[r2SCAN+D3(BJ)] cubic CdLa3O (space group Pm-3m), under uniaxial strain of +1% in the [110] direction (remark: doubtful): density of states within about 0.2 eV of the Fermi level = 0.612 states/eV per atom
[MS-B86bl] hexagonal InN (space group P-6m2): density of states within about 0.2 eV of the Fermi level = 0.153 states/eV per atom, mean Fermi velocity = 3.945 10⁵ m/s
[r²SCAN] CaCo2Ge2 (space group I4/mmm): density of states within about 0.2 eV of the Fermi level = 0.366 states/eV per atom
[r2SCAN+rVV10] hcp Ni (space group P63/mmc): density of states within about 0.2 eV of the Fermi level = 1.462 states/eV per atom, mean Fermi velocity = 2.653 10⁵ m/s, spin polarisation near the Fermi level = -79.94 %, largest spin moment on one atom = 0.695 μB; vs experiment: Ni (fcc, Fm-3m): ordered moment 0.6 μB (for Ni, 0 K, neutron diffraction)